Q: What does r²SCAN give for S 2p core electrons in Ag2In2TeS3 in C2 (reference: 2H-TaS2, in space group 194)?
A: The E_B measured from E_VBM is 161.36 eV, the core-electron binding energy shift (ΔCEBE) is 0.55 eV, the initial-state term of the binding energy shift ΔE_B is 0.19 eV and the final-state contribution to the core-level shift is 0.36 eV.

Task: estimate the HSE06 result for the B 1s core level of Nd(HF)(BF4)2F in P21/m.
Answer: E_B measured from E_VBM 189.27 eV